[r²SCAN on HSE06 geometries] monoclinic zirconia, Tc(Zr) center, charge +2, spin 1/2, about C1 symmetry, nucleus: Zr with 7 O at 2.04 to 2.27 Å, 3.44 Å from the atom with the most spin (remark: hardly checked against measurements for such a metal; the isotropic part is numerically unsure by about 3 MHz; the isotropic part lacks core polarization; in a test radical the isotropic part was over 25% off the all-electron value): ⁹¹Zr isotropic hyperfine coupling constant = -13.5 MHz